Simulation summary

Cr on Ga's site in SrGa2Si2O8 (C2/c) (site 8f at 0.13 0.07 0.88) was studied in r²SCAN with HSE06 band edges, where its transition level above valence band (0/-1) equals 4.64 eV, its transition level below conduction band (0/-1) equals 1.22 eV, its transition level above valence band (-1/-2) equals 5.59 eV and its transition level below conduction band (-1/-2) equals 0.27 eV.

Interstitial O in alpha-GeTe (R3m) was studied in r²SCAN+rVV10 with HSE06 band edges (remark: further charges may be stable), where its transition level above valence band (0/-2) equals 0.06 eV and its transition level below conduction band (0/-2) equals 0.66 eV.

Within DD-RSH-CAM, Zr_Lu in Fr₃Lu(PO₄)₂ (#164) is found to have a transition level above valence band (+1/0) of 6.18 eV, a transition level below conduction band (+1/0) of 2.05 eV, a transition level above valence band (0/-1) of 7.60 eV and a transition level below conduction band (0/-1) of 0.63 eV.

Within PBE0, Al_Hf-Y_Hf in monoclinic hafnium(IV) oxide (#14) (remark: the host may rearrange around Al_Hf–Y_Hf(0)) is found to have a transition level above valence band (0/-2) of 1.85 eV.

Within r²SCAN with HSE06 band edges, Ce on Ba's site in BaSiN2 (Cmce) is found to have a transition level above valence band (+2/+1) of 0.36 eV, a transition level below conduction band (+2/+1) of 3.76 eV, a transition level above valence band (+1/0) of 2.98 eV, a transition level below conduction band (+1/0) of 1.14 eV, a transition level above valence band (0/-1) of 3.61 eV and a transition level below conduction band (0/-1) of 0.52 eV.

S_P in KSi₂P₃ (#15) (Wyckoff position 8f (0.17, 0.06, 0.94)) was studied in hybrid DFT (HSE06) (remark: further charges may be stable), where its transition level above valence band (+1/0) equals 1.64 eV and its transition level below conduction band (+1/0) equals 0.04 eV.

In_Cd in CdGaSbSe (#160) was studied in hybrid DFT (HSE06), where its transition level above valence band (+1/0) equals 0.97 eV and its transition level below conduction band (+1/0) equals 0.00 eV.

Within hybrid DFT (HSE06), V_Te in tellurium pentoxide (#4) (remark: further charges may be stable) is found to have a transition level above valence band (-1/-2) of 2.33 eV and a transition level below conduction band (-1/-2) of 0.84 eV.

F on S's site in Cu2ZnSiTeS3 (Cm) (site 2a at 0.86 0 0.71) was studied in r²SCAN with HSE06 band edges, where its transition level above valence band (+1/-1) equals 1.14 eV and its transition level below conduction band (+1/-1) equals 0.70 eV.

Within r²SCAN with HSE06 band edges, Sr_Rb in dirubidium tungstate (#12) (Wyck. 4i, x/a = 0.34, y/b = 0, z/c = 0.26) is found to have a transition level above valence band (+1/0) of 5.31 eV, a transition level below conduction band (+1/0) of 0.86 eV, a transition level above valence band (0/-1) of 5.98 eV and a transition level below conduction band (0/-1) of 0.19 eV.

F on O's site in Bi2O2(SO4) (C2/c) (site 8f at 0.25 0.47 0.62) was studied in DD-RSH-CAM, where its transition level above valence band (+1/-1) equals 3.96 eV and its transition level below conduction band (+1/-1) equals 0.85 eV.

Inᵢ in BiIn₃S₄ (bismuth indium sulfide) (#9) was studied in r²SCAN+rVV10 with HSE06 band edges, where its transition level above valence band (+1/0) equals 1.19 eV and its transition level below conduction band (+1/0) equals 0.01 eV.